Calculated properties

With rev-vdW-DF2, we obtain for the AlH(N(CH3)3) surface species on Ru(0001) a shortest bond from adsorbate Al to surface Ru of 2.44 Å, a shortest bond from adsorbate H to surface Ru of 1.71 Å, a Al-N bond length within the adsorbate of 2.01 Å, a C-N bond length within the adsorbate of 1.49 Å and a Al-H bond length within the adsorbate of 1.90 Å.